Calculated properties

Formula; System; Theory; Remark; Result
COS on an otherwise clean Ru(0001) surface; coverage 0.99 per nm², intact; r2SCAN+rVV10; at best metastable, as a reacted form is lower in r2SCAN+rVV10; "adsorbate charge state from Bader charge analysis (net charge, electron gain negative) -0.02 e; ΔWF on adsorption -0.41 eV"
flake-C10 adsorbed on Rh(111); flake-C10: two fused rings of six bare carbon atoms; rev-vdW-DF2; -; "sum of net atomic Bader charges over the adsorbate -1.31 e; work function change upon adsorption at one adsorbate per 1.57 nm² 0.01 eV; highest harmonic vibrational frequency of the adsorbate 1281 cm-1"
SiFN(CH3)2 adsorbed on Ni/Si-terminated NiSi(111); -; rev-vdW-DF2; the surface itself rearranges; "sum of net atomic Bader charges over the adsorbate -0.35 e; work function change upon adsorption at one adsorbate per 1.16 nm² -0.65 eV; highest harmonic vibrational frequency of the adsorbate 3026 cm-1"
BN adsorbed on Ru/Si-terminated CsCl-type RuSi(110); -; rev-vdW-DF2; the surface itself rearranges; "sum of net atomic Bader charges over the adsorbate -1.05 e; work function change upon adsorption at one adsorbate per 0.97 nm² 0.08 eV; highest harmonic vibrational frequency of the adsorbate 1436 cm-1"
atomic H adsorbed on Mo(110) precovered with 14.3 Si per nm²; 1.12 nm² cell; rev-vdW-DF2; -; "sum of net atomic Bader charges over the adsorbate -0.60 e; adsorption-induced work function shift Δφ -0.11 eV; highest harmonic vibrational frequency of the adsorbate 2053 cm-1"
MoF6 adsorbed on a free sheet of graphene; coverage 0.77 per nm², intact; r2SCAN+rVV10; -; "adsorbate charge state from Bader charge analysis (net charge, electron gain negative) -0.39 e; ΔWF on adsorption 1.70 eV; magnitude of the net Hirshfeld spin moment on the adsorbate 0.37 μ_B"
thiophene adsorbed on Si(100)-(2×1), with one Cl on each dimer atom; coverage 0.85 per nm², intact; r2SCAN+rVV10; -; "adsorbate charge state from Bader charge analysis (net charge, electron gain negative) 0.02 e; change in vacuum level on adsorption -0.02 eV"
iPrOH adsorbed on fluorinated α-Al2O3(0001), with 15.3 bridging F per nm²; coverage 0.73 per nm², intact; r2SCAN+rVV10; -; "adsorbate charge state from Bader charge analysis (net charge, electron gain negative) 0.03 e; change in vacuum level on adsorption -0.36 eV"
SiClF2 adsorbed on Si-terminated TaSi2(10-12); -; rev-vdW-DF2; -; "sum of net atomic Bader charges over the adsorbate -0.43 e; work function change upon adsorption at one adsorbate per 1.53 nm² 0.58 eV; highest harmonic vibrational frequency of the adsorbate 831 cm-1"
Al(CH3)2Cl2 on Al/Ni-terminated NiAl(110); -; rev-vdW-DF2; -; "sum of net atomic Bader charges over the adsorbate -0.88 e; work function change upon adsorption at one adsorbate per 0.94 nm² 0.14 eV; highest harmonic vibrational frequency of the adsorbate 3012 cm-1"
atomic N adsorbate on Si-terminated t-MoSi2(112) with 16.9 preadsorbed Si/nm²; 1.24 nm² cell; rev-vdW-DF2; "the surface itself rearranges; the layer rearranges into a lower form than its reference; the layer has a lower arrangement that the search missed"; "sum of net atomic Bader charges over the adsorbate -2.18 e; adsorption-induced work function shift Δφ 0.05 eV; highest harmonic vibrational frequency of the adsorbate 557 cm-1"
Ti(HI)N on N/Ti-terminated TiN(100); -; rev-vdW-DF2; -; "sum of net atomic Bader charges over the adsorbate -0.24 e; work function change upon adsorption at one adsorbate per 1.07 nm² 0.57 eV; highest harmonic vibrational frequency of the adsorbate 1396 cm-1"
AlH(N(CH3)3) adsorbed on Al-terminated θ-CuAl2(001); -; rev-vdW-DF2; -; "sum of net atomic Bader charges over the adsorbate -0.01 e; work function change upon adsorption at one adsorbate per 1.46 nm² -1.07 eV; highest harmonic vibrational frequency of the adsorbate 3038 cm-1"
cyclo[CCCCHCHCH] adsorbed on Ir(211); -; rev-vdW-DF2; -; "sum of net atomic Bader charges over the adsorbate -0.46 e; work function change upon adsorption at one adsorbate per 1.09 nm² -0.66 eV; highest harmonic vibrational frequency of the adsorbate 3094 cm-1"
SiHMe(OEt)2 adsorbed on bare Cu(111); coverage 0.67 per nm², intact; r2SCAN+rVV10; -; "adsorbate charge state from Bader charge analysis (net charge, electron gain negative) 0.01 e; ΔWF on adsorption -0.87 eV"
HfCp2Me2 adsorbed on Co(0001), with a full layer of H in fcc hollows; coverage 1.19 per nm², intact; r2SCAN+rVV10; -; "adsorbate charge state from Bader charge analysis (net charge, electron gain negative) -0.02 e; ΔWF on adsorption 0.07 eV; magnitude of the net Hirshfeld spin moment on the adsorbate 0.00 μ_B"